DFT results

1. BaMg2Bi2 intermetallic [I4/mmm, #139], (1 0 1) facet, 17.6 Å film: mBEEF calculated minimum direct energy gap 0.808 eV
2. WCoNi2 intermetallic [I4/mmm, #139], (1 0 0) facet, 3.5 Å film: vdW-DF2 N(E) within ~0.2 eV of EF 1.383 states/eV per atom
3. SnS [P4/nmm], (001) surface, 5.7 Å film: HISS+SOC CBM depth below vacuum 2.91 eV [lab value: SnS (Pnma): electron affinity = 3.65 eV (single crystal, 300 K, XPS and IPES)]
4. cesium silver niobium selenide Cs2AgNbSe4 [Fddd, #70], substitutional Ti impurity at the Nb site (Ti_{Nb}), 1 in 4: PBEsol calculated largest eigenvalue gap in the neighborhood of the Fermi level 1.717 eV, calculated HOMO-LUMO gap 0.000 eV
5. indium copper oxide InCu3O2 [Cmce, #64], (0 1 0) facet, 11.0 Å film: HISS CBM depth below vacuum 4.27 eV
6. Bi2Ge3O9 [P63/m, #176], substitutional Si impurity at the Bi site (Si_{Bi}), 1 in 4: MVS net spin magnetization integrated over the cell 1 Bohr magnetons, highest spin moment of any atom 0.335 Bohr magnetons
7. BiSb3Te6, (010) slab, about 8 Å thick (on the ordered crystal's own axes), with Se for the outermost Te: TASK ionization potential (IP) 4.92 eV
8. Cu4Zn5 [I4/mmm]: OFR2 N(E) within ~0.2 eV of EF 0.215 states/eV per atom
9. Ge2Si7C [R3m, #160], (11-20) facet, 3.7 Å film: r2SCAN ionization potential (IP) 4.92 eV
10. TaSn2S3Te2Se [Cm, #8]: r²SCAN+D3(BJ) average volume per atom 26.5 Å³ per atom
11. InGa2P2Sb [Cm, #8], neutral P vacancy (V_{P}) (next to 2 Ga and 2 In), 36-atom cell, from the pure elements: r2SCAN (remark: doubtful) defect formation energy 2.92 eV
12. Li3LaAs2 [P-3m1]: HSE06 calculated minimum direct energy gap 1.362 eV
13. Mg2Rh6C [Fm-3m], (111) surface, 4.5 Å film: PBEsol surface energy 2.18 J/m²
14. Pb3SnS2Se2 [Pmm2, #25]: HSEsol calculated largest eigenvalue gap in the neighborhood of the Fermi level 0.332 eV, calculated HOMO-LUMO gap 0.332 eV
15. Ca2SnS3O [Pmc21, #26]: MACE-MPA-0 (machine-learned potential) (remark: doubtful: the cell and its end members may not have kept one structure) ΔE_mix vs. Pbam Ca2SnO4 and Pbam Ca2SnS4 170.0 meV atom⁻¹
16. Ga2Al3P5 [R3m], (11-20) surface, 7.7 Å film: HSE06 mean distance to the closest neighbouring atom 2.330 Å, film thickness t from the outermost nuclear positions 6.207 Å, closest atom–atom distance 2.315 Å